{"compound": "IrSi", "space_group": "Pnma, no. 62", "system": "point defect P_i, lowest-energy site, P kicks out Si and occupies its site, P coordinated by 6 Ir and 2 Si, host Si displaced off-lattice", "method": "r2SCAN", "QTAIM atomic charge q(P) [e]": 0.10, "Bader atomic volume of phosphorus [Å^3]": 12.0}